Simulation summary

Mg2Ni6B in Fm-3m | DFT-r2SCAN | site-resolved magnetic moment (Ni): 0.12 μ_B
CuIn₃La₄ in P4/mmm, tetragonal | DFT-r2SCAN | μ_0M_s: 0.010 T | degree of spin polarisation at the Fermi energy: 12 %
Pb₃Se₄Sr in I4/mmm, tetragonal | r2SCAN+rVV10 | conduction-band effective mass: 0.18 m₀
At₂Mn in P3̄m1, trigonal | r2SCAN+rVV10 | largest on-site spin moment (sphere-integrated): 4.56 μ_B
C₂SeY₄ in R3̄m, rhombohedral | r2SCAN+rVV10 | interband contribution to ε_2 at 0.5 eV: 27 | interband contribution to ε_2 at 0.75 eV: 13 | interband contribution to ε_2 at 1 eV: 5.3 | interband contribution to ε_2 at 1.25 eV: 3.1 | interband contribution to ε_2 at 1.5 eV: 3.7 | interband contribution to ε_2 at 2 eV: 7.4
CrMnPt₆ in P6̄m2, hexagonal | DFT-r2SCAN | abs(C_Q) for Mn: 5.36 MHz | highest Mn NQR frequency: 1.46 MHz
CGaLaRu₂ in Cmcm, orthorhombic | DFT-r2SCAN | formation energy per atom: -0.42 eV atom⁻¹
AsP in P2₁/m, monoclinic | r2SCAN+rVV10 | ⟨q_Bader⟩(As): 0.08 e | ⟨q_Bader⟩(P): -0.08 e